Crystal; Space group; System; Theory; Remark; Result
CH3C(CH2)CH3(ads) on Ni2Al3(10-11) with Al termination; -; -; optB88-vdW//rev-vdW-DF2; the same calculation in rev-vdW-DF2 missed its lab check on binding energies; "harmonic free energy of adsorption at 10 Pa (200 °C) -0.26 eV; harmonic free energy of adsorption at 10 Pa (300 °C) 0.01 eV; harmonic free energy of adsorption at 10 Pa (400 °C) 0.28 eV"
cubic GaAs; -; iron in an interstitial position, charge +2, spin 2, about C3v symmetry, nucleus: As with 4 Ga at 2.43 to 2.46 Å, 4.7 Å from the atom with the most spin, mean of 3 alike; HSE06; "the isotropic part lacks core polarization; in a test radical the isotropic part was over 25% off the all-electron value"; "principal ⁷⁵As hyperfine value (smallest in size) 1.89 MHz; principal ⁷⁵As hyperfine value (middle in size) 2.42 MHz; principal ⁷⁵As hyperfine value (largest in size) 3.69 MHz"
Pt(111) (clean surface); -; "Ta atom (in Cl4Ta; bonded to 4 Cl, and to 3 Pt of the surface) of the adsorbed product of the step TaCl5 → TaCl4* + Cl*, adsorption density 0.94 nm⁻²"; r²SCAN+rVV10; "the program warned about the relaxation's electronic state; the product may have lower forms"; "shortest bond length Ta-Cl 2.31 Å; longest bond length Ta-Cl 2.54 Å; shortest bond length Ta-Pt (to the surface) 2.59 Å; longest bond length Ta-Pt (to the surface) 2.91 Å; height above the adsorbate-free surface's top heavy atom 2.3 Å"
monoclinic HfO2; -; substitutional tin on the hafnium site next to substitutional scandium on the hafnium site, charge 0, spin 1/2, about C1 symmetry, nucleus: O with 2 Hf at 2.14 to 2.23 Å and 1 Sc at 2.19 Å, with the most spin; r²SCAN on HSE06 geometries; -; "quadrupole coupling eQVzz/h of ¹⁷O -11.7 MHz; net spin on the atom (in its Voronoi cell) 0.685 electrons"
hexagonal La2O3; #164; interstitial oxygen next to substitutional germanium on the lanthanum site, charge -1, C1 but nearly Cs symmetry, local vibrational mode: the 2nd highest of 5, mostly of atoms other than the defect's O; PBEsol at r²SCAN's lattice; "its lab check passed, but had no case like this; the structure may be metastable in r2SCAN; the structure changed as it relaxed"; harmonic wavenumber 645 cm-1
crystalline GaP (F-43m) containing 6.25 Te_P impurities per hundred P sites (1.5×10²¹ cm⁻³); -; non-SOC calculation, ordered array of neutral impurities, host at its undoped r2SCAN lattice constants; LAK on r²SCAN geometries; the same calculation in HSE06 missed its lab check; "optical effective mass (undoped host with as many electrons in rigid bands) 0.431 m_e; unscreened plasma energy (undoped host with as many electrons in rigid bands) 2.22 eV"
monoclinic ZrO2; P21/c; Os on Zr's site, charge 0, spin 1, about C1 symmetry, nucleus: Os with 6 O at 1.92 to 2.15 Å, part of the defect and with the most spin; DD-PBE0 on HSE06 geometries; "transition-metal guests' couplings missed their lab check; much of the isotropic part may be the PAW potential's error; the PAW potential made test molecules' isotropic parts too large; the orbital term is left out, and may be large; the isotropic part lacks core polarization"; isotropic ¹⁸⁹Os hyperfine coupling a -333 MHz
outward N diffusion step at the CoSi(100) surface terminated by Co and Si; -; N areal density 1.3 nm⁻², from the energetically preferred site 2.15–4.3 Å below the surface to that in the top 2.15 Å; RPBE on rescaled rev-vdW-DF2 geometries; "not checked against measurements; a lower route may have been missed"; overall barrier (without zero-point energy) 0.96 eV
ordered Hf0.5Zr0.5O2; #7; substitutional yttrium on the zirconium site next to substitutional lanthanum on the hafnium site, polar orthorhombic phase, Hf and Zr in alternate (001) planes, charge -1, spin 1/2, about C1 symmetry, nucleus: Hf with 7 O at 2.02 to 2.22 Å, 2.2 Å from the atom with the most spin; PBEsol on HSE06 geometries; "this charge is never the stable one; the defect's images may have set the spin's place"; net spin on the atom (in its Voronoi cell) -0.011 electrons
amorphous InGaO_x (In/Ga = 2/1); -; "In atom (bonded to 6 O; 2.73 Å from the defect) at interstitial H (charge -1; as a hydroxyl; nearest metals In at 2.5 Å, In at 2.6 Å, In at 2.7 Å, Ga at 2.8 Å and Ga at 3.1 Å)"; HSE06 on r²SCAN geometries; "such values missed their lab check, which had only other elements; a learned potential made the glass; metals trap two of the electrons, and in HSE06 such forms are almost never as stable as charge +1; includes a lasting rearrangement of the glass"; quadrupole coupling C_Q of ¹¹⁵In 210 MHz
Si0.5Ge0.5(100) with mixed Si-OH/Ge-H dimer termination, on alternate sides of the row; -; etch step (*GeH)(*Si)2Si(OH) + HBr(g) → (*GeH)(*Si)SiBr(OH) + *SiH (HBr breaking the Si-Si back bond), site Si initially bonded to O (1.66 Å), Si (2.35 Å), Si (2.37 Å) and Ge (2.47 Å), 1.22 nm² cell; rev-vdW-DF2//r²SCAN+rVV10; "not checked against measurements; one random arrangement of the alloy"; "adsorption energy before reaction (negative if bound) -0.42 eV; reaction energy (from the separated reactants to the product, at the best site found) -0.62 eV"
R3m-phase InGaZnO4 doped on the Zn site at Y/(Y + Zn) = 11.1 at.% (1.4×10²¹ Y atoms/cm³); -; periodically doped crystal, Ga and Zn segregated by layer, neutral dopants, cell held at the pristine r2SCAN size and shape, no spin-orbit interaction; HSE06 on r²SCAN geometries; not checked against measurements; Fermi level above the conduction band edge 1.348 eV
unmodified tantalum (110); -; ordered monolayer of the carboxylic acid C7HF5O2 (R-COOH → RCOO* + ½ H2, R = pentafluorophenyl), 4.35 × 10¹⁴ molecules/cm², 2 per cell; optB88-vdW on rev-vdW-DF2 geometries; "this kind of calculation missed its lab check; such changes were mostly too negative; noisy by about 0.05 eV; a carboxylate has bent over, and binds through its carbon too"; change in work function on coating 0.52 eV
polar Pca2₁ phase of HfO2 doped with C on 1.56% of anion sites and compensated by vacancies on 1.56% of O sites; -; Hf32CO62 supercell, zero stress; r²SCAN+rVV10; not checked against measurements; mean optical permittivity 4.86
β-Si3N4(0001) termination carrying 6.0 OH + 6.0 NH per nm²; -; "surface O atom (bonded to Si, and to Ti of the adsorbate; accepting an H bond from N; 0.1 Å above the adsorbate-free surface's top heavy atom) beside reacted Ti(NMe2)4 (turned into C8H25N4Ti (with H from the slab, on O)), adsorption density 0.67 nm⁻²"; r²SCAN ΔSCF on r²SCAN+rVV10 geometries; "its lab check passed, but had no case like this; the surface is metastable, as it has a lower form; other products may be lower"; core-level O 1s binding energy (from the vacuum level of the adsorbate-free surface, calibrated to one measured line) 535.53 eV
a shorted capacitor of polar (Pca21) Hf0.5Zr0.5O2 (001) between Nb-ended NbN(111) electrodes; -; 8 cation planes thick, ordered alloy, rock-salt NbN strained to fit the film, abrupt single-domain model, polarization counted from cubic fluorite; r²SCAN+rVV10; "the same calculation in HSE06 missed its lab check; an electrode reconstructed; electrons in the film probably pin an interface's barrier"; electron barrier (interface that the polarization points toward) 0.36 eV